NaCuBi2O2S2 (P-4m2); rev-vdW-DF2 (remark: without LO-TO splitting); highest optical phonon frequency at Γ 430 cm-1